Crystal, Space group, Functional, Remark, Excess enthalpy over a mechanical mixture of Pnma PtGe and Pnma PdGe [meV per atom]
PdPtGe2, Pmn2_1, rev-vdW-DF2, doubtful: it includes the strain energy of another functional's geometry, -11.88